Calculated properties

With HSE06+SOC, we obtain for holes in Ti3O3N2 in Cm a peak τ-scaled power factor σS²/τ at 300 K of 10 ×10¹⁰ W/(m K² s).
With HSE06+SOC, we obtain for electrons in the conduction band of trigonal WMo2S6 in No. 156 a (PF/τ)_max (300 K, abs(S) ≥ 100 μV/K) of 14 ×10¹⁰ W/(m K² s).
Calculations on hole carriers in rhombohedral lanthanum scandate (LaScO3) in No. 167 with HSE06+SOC yield a peak τ-scaled power factor σS²/τ at 300 K of 13 ×10¹⁰ W/(m K² s).
With HSE06+SOC, we obtain for electrons in the conduction band of trigonal calcium digermanide (CaGe2) in No. 164 a peak τ-scaled power factor σS²/τ at 300 K of 5.1 ×10¹⁰ W/(m K² s), a peak τ-scaled power factor σS²/τ at 600 K of 19 ×10¹⁰ W/(m K² s) and a peak τ-scaled power factor σS²/τ at 900 K of 41 ×10¹⁰ W/(m K² s).
With HSE06+SOC, we obtain for holes in Mg4CdTe5 in P3m1 a peak τ-scaled power factor σS²/τ at 300 K of 1.4 ×10¹⁰ W/(m K² s), a peak τ-scaled power factor σS²/τ at 600 K of 4.9 ×10¹⁰ W/(m K² s) and a peak τ-scaled power factor σS²/τ at 900 K of 11 ×10¹⁰ W/(m K² s).
Calculations on electrons in the conduction band of orthorhombic Ca3Al2Si2 in No. 71 with r2SCAN+SOC (remark: The undoped crystal's own electrons and holes change the coefficient by 10 μV/K or more up to 10²¹ per cm³ at 300 K, up to 10²¹ at 600 K and up to 10²¹ at 900 K, and the second set's often at heavier doping and lower temperature too. Those values, of which some even have their sign reversed, hang on the overlap, and on giving electrons and holes the same relaxation time. r2SCAN can close a real gap. HSE06 gives these bands no gap) yield a peak τ-scaled power factor σS²/τ at 600 K of 0.042 ×10¹⁰ W/(m K² s).
Calculations on electrons in the conduction band of orthorhombic rubidium calcium bromide (RbCaBr3) in No. 62 with r2SCAN+SOC yield a peak τ-scaled power factor σS²/τ at 600 K of 32 ×10¹⁰ W/(m K² s) and a peak τ-scaled power factor σS²/τ at 900 K of 41 ×10¹⁰ W/(m K² s).
With HSE06+SOC, we obtain for hole carriers in orthorhombic indium sesquioxide (In2O3) in No. 62 a peak τ-scaled power factor σS²/τ at 600 K of 26 ×10¹⁰ W/(m K² s) and a peak τ-scaled power factor σS²/τ at 900 K of 29 ×10¹⁰ W/(m K² s).
With HSE06+SOC, we obtain for electrons in the conduction band of rhombohedral Bi3InSe6 in No. 160 a peak τ-scaled power factor σS²/τ at 300 K of 1.9 ×10¹⁰ W/(m K² s), a peak τ-scaled power factor σS²/τ at 600 K of 4.5 ×10¹⁰ W/(m K² s) and a peak τ-scaled power factor σS²/τ at 900 K of 10 ×10¹⁰ W/(m K² s).
Calculations on hole carriers in cubic rubidium hexafluoronickelate(IV) (Rb2NiF6) in No. 225 with HSE06+SOC (remark: The holes are so heavy that they may hop rather than move in bands, which the calculation assumes) yield a peak τ-scaled power factor σS²/τ at 300 K of 9.4 ×10¹⁰ W/(m K² s), a peak τ-scaled power factor σS²/τ at 600 K of 7.1 ×10¹⁰ W/(m K² s) and a peak τ-scaled power factor σS²/τ at 900 K of 6.4 ×10¹⁰ W/(m K² s).
Calculations on holes in SrAs2O6 in P-31m with HSE06+SOC (remark: The holes are so heavy that they may hop rather than move in bands, which the calculation assumes) yield a peak τ-scaled power factor σS²/τ at 300 K of 26 ×10¹⁰ W/(m K² s), a peak τ-scaled power factor σS²/τ at 600 K of 29 ×10¹⁰ W/(m K² s) and a peak τ-scaled power factor σS²/τ at 900 K of 28 ×10¹⁰ W/(m K² s).
With r2SCAN+SOC, we obtain for electrons in Lu3BC3 in Cmcm (remark: The undoped crystal's own electrons and holes change the coefficient by 10 μV/K or more up to 10²¹ per cm³ at 300 K, up to 10²¹ at 600 K and up to 10²¹ at 900 K, and the second set's often at heavier doping and lower temperature too. Those values hang on the overlap, and on giving electrons and holes the same relaxation time. r2SCAN can close a real gap) a peak τ-scaled power factor σS²/τ at 300 K of 0.28 ×10¹⁰ W/(m K² s).
Calculations on hole carriers in rhombohedral Ca3La4O9 in No. 146 with HSE06+SOC yield a peak τ-scaled power factor σS²/τ at 900 K of 14 ×10¹⁰ W/(m K² s).
With r2SCAN+SOC, we obtain for electrons in the conduction band of monoclinic Li4Ba3Sn8 in No. 12 (remark: The undoped crystal's own electrons and holes change the coefficient by 10 μV/K or more up to 10²⁰ per cm³ at 300 K, up to 10²¹ at 600 K and up to 10²¹ at 900 K, and the second set's often at heavier doping and lower temperature too. Those values hang on the overlap, and on giving electrons and holes the same relaxation time. r2SCAN can close a real gap. HSE06 gives these bands no gap) a peak τ-scaled power factor σS²/τ at 300 K of 6.4 ×10¹⁰ W/(m K² s).
With r2SCAN+SOC, we obtain for electrons in the conduction band of trigonal WMo2Se2S4 in No. 156 (remark: The undoped crystal's own electrons and holes change the coefficient by 10 μV/K or more up to 10¹⁹ per cm³ at 900 K, and the second set's often at heavier doping and lower temperature too. Those values hang on the gap, and on giving electrons and holes the same relaxation time. r2SCAN usually makes a gap too narrow. HSE06 gives these bands a gap of 1.08 eV) a (PF/τ)_max (300 K, abs(S) ≥ 100 μV/K) of 5.6 ×10¹⁰ W/(m K² s) and a (PF/τ)_max (600 K, abs(S) ≥ 100 μV/K) of 11 ×10¹⁰ W/(m K² s).
Calculations on hole carriers in tetragonal AlPSe4 in No. 112 with HSE06+SOC yield a (PF/τ)_max (300 K, abs(S) ≥ 100 μV/K) of 3.4 ×10¹⁰ W/(m K² s).